Computed values

harmonic transition-state theory on r2SCAN+rVV10//rev-vdW-DF2 predicts that the surface reaction RhCl(PF₃)₂_ads → Rh(PF₃)₂_ads + Cl_ads on Rh(111) with 6.4 × 10¹⁴ cm⁻² of preadsorbed Cl (slab cell with a surface area of 1.57 nm²) (remark: the same calculation in rev-vdW-DF2 missed its lab check on clean surfaces' barriers; the slab's lower magnetic state isn't used; may be too fast, as any rise to the separated fragments isn't counted) has a log10 k_fwd (s⁻¹) at 200 °C of 8.0, a log10 k_fwd (s⁻¹) at 300 °C of 8.8 and a log10 k_fwd (s⁻¹) at 400 °C of 9.5.